Compound & Space group & Case & Method & Result \\
\hline
orthorhombic InGe$_{2}$Te$_{3}$ & Immm & - & r²SCAN+rVV10 & net magnetization 0.00 μB/atom \\
monoclinic Pd$_{3}$AgBi & P2$_{1}$/m & (10$\bar{1}$)-oriented surface & r²SCAN+rVV10 & work function 4.49 eV \\